DFT results

We ran r²SCAN on an O atom (bonded to 1 In, 1 Ga and 1 Zn; 2.89 Å from the defect) at an O vacancy holding two H (charge 0; as two H on metals; the missing O was bonded to 2 Ga and 2 Zn; nearest metals Ga at 1.8 Å, Zn at 2.1 Å, Ga at 2.7 Å, Zn at 2.7 Å and Zn at 3.6 Å) in InGaZnO4 (amorphous, low density, 5.24 g/cm³) (remark: not checked against measurements; a learned potential made the glass; includes a lasting rearrangement of the glass; with the core hole its sign may differ) and found that its initial-state O 1s binding-energy shift (relative to its element's mean in the defect-free film) is -0.43 eV and its initial-state O 1s binding-energy shift (relative to the same atom without the defect) is -0.14 eV.